Simulation summary

Task: estimate the DFT-r2SCAN result for Al₂GaSc₂N₅ (R3m).
Answer: lowest ω_opt(Γ) (< 0 if imaginary) 114.3 cm-1, average high-frequency dielectric constant 7.282 and zero-frequency electronic refractive index (directional average) 2.698

Q: What does DFT-PBEsol give for Pb₂RbCsSTe₂ (Cm) (sheared by +1.8% between the [001] and [010] axes) (remark: doubtful)?
A: The average high-frequency dielectric constant is 7.038 and the zero-frequency electronic refractive index (directional average) is 2.653.